At the DFT (PBEsol) level, Mg2Hg4S2TeSe3 (space group Cm) shows an enthalpy of formation of -0.54 eV/atom.

According to HSE06+D3(BJ), Te-site Y (3-fold site) in beta-As2Te3 (1/21 substitution) (remark: doubtful: it includes the strain energy of another functional's geometry) has an energy of substitution of -1.99 eV.

According to DFT (PBEsol), C-site N in BCRhY (space group P4/nmm) (1/8 substitution) has a near-Fermi-level density of states (DOS, window half-width ≈ 0.4 eV) of 0.403 states/eV per atom.

At the PET-OMat-S (machine-learned potential) level, As3GaIn3N (space group Cm) shows an elastic Debye temperature θD of 259.0 K.

According to DFT-LDA, a neutral Ca vacancy (13-fold site) in Ca2LaCu (space group P4mm) (32-atom cell) has a near-Fermi-level density of states (DOS, window half-width ≈ 0.4 eV) of 1.127 states/eV per atom.

According to r2SCAN meta-GGA, W substituting for Sc in ScZrTe (space group P4/nmm) (1 in 8) has a unit-cell edge length a of 4.137 Å, a c-axis length of 7.999 Å, an average distance from the impurity site to the 5 nearest atoms of 2.891 Å and an atomic volume change ΔΩ/Ω0 of 0.190 %.

At the r2SCAN meta-GGA level, a neutral Pd-site vacancy in HfP2Pd2 (space group P-3m1) (30-atom supercell) shows an average outward breathing displacement of the defect's nearest neighbours of -0.096 Å and a maximum host-atom displacement Δr_max of 0.119 Å.

At the r2SCAN meta-GGA level, Ac2S2Te (space group P-3m1) shows an enthalpy of formation of -2.40 eV/atom.

At the BLYP level, C4HfV3 (space group R-3m) shows a calculated band gap Eg of 0.00 eV.

At the r2SCAN meta-GGA level, a neutral Te-site vacancy in PtTe2 (space group Pa-3) (24-atom supercell) shows an average outward breathing displacement of the defect's nearest neighbours of 0.143 Å and a maximum host-atom displacement Δr_max of 0.229 Å.

At the r2SCAN meta-GGA level, B substituting for O in Ti4Cu2O (space group Fd-3m) (1 in 4) shows a unit-cell edge length a of 11.46 Å, an average distance from the impurity site to the 6 nearest atoms of 2.164 Å and an atomic volume change ΔΩ/Ω0 of 1.926 %.

According to PET-MAD-S 1.6 (machine-learned potential), LuPo2Tl (space group R-3m) has a lowest Γ-point phonon frequency excluding acoustic modes (imaginary reported as negative) of 30.54 cm⁻¹.

According to r2SCAN meta-GGA, Ge substituting for Al in AgAlSe2 (space group P3m1) (11.1% Ge) has a unit-cell edge length a of 3.738 Å, a c-axis length of 7.131 Å, an average distance from the impurity site to the 6 nearest atoms of 2.667 Å and an atomic volume change ΔΩ/Ω0 of 0.799 %.

At the r2SCAN meta-GGA level, a neutral Si-site vacancy (site 1 of 2) in Ge3SiSn3 (space group P1) (42-atom simulation cell, with respect to the elemental phases) shows a formation energy E_f of 1.65 eV.

At the DFT-LDA level, NO3SbSr2 (space group Cmcm) (remark: doubtful) shows a hole effective mass mh* harmonically averaged over directions of 0.700 mₑ.

At the SG4 level, Ag substituting for Pd (site 3 of 3) in Y3Pd2Cu (space group P-3m1) (1 in 12) shows a near-Fermi-level density of states (DOS, window half-width ≈ 0.4 eV) of 0.689 states/eV per atom.

At the WC level, a neutral Se-site vacancy (site 5 of 6) in Cd5Se6Zn (space group P1) (24-atom simulation cell, with respect to the elemental phases) (remark: doubtful: it includes the strain energy of another functional's geometry) shows a formation energy E_f of 2.83 eV.

At the WC level, vanadium-site Zn in B2 RuV (1/16 substitution) shows a near-Fermi-level density of states (DOS, window half-width ≈ 0.4 eV) of 1.381 states/eV per atom.

According to MACE-MPA-0 (machine-learned potential), Ca2O4Pd (space group Fd-3m) has a mean atomic volume of 14.9 Å3/atom.

At the PET-MAD-S 1.6 (machine-learned potential) level, PtRhScSn (space group I-4m2) shows an enthalpy of formation of -0.93 eV/atom.

According to r2SCAN meta-GGA, TaVGa (space group Imma) has a mean atomic volume of 15.1 Å3/atom.

At the DFT (PBEsol) level, Co substituting for Pd (4-fold site) in YPd3Al2 (space group P63/mmc) (1 in 24) shows a near-Fermi-level density of states (DOS, window half-width ≈ 0.4 eV) of 0.426 states/eV per atom.

At the HSE06 hybrid DFT level, a Co2Fe3Ni(11-20) slab (space group P3m1) (4.9 Å thick film) (remark: not the ground state) shows a calculated band gap Eg of 0.00 eV.

At the r2SCAN+D3(BJ) level, GaMgZn (space group P-6m2) shows a near-Fermi-level density of states (DOS, window half-width ≈ 0.4 eV) of 0.273 states/eV per atom.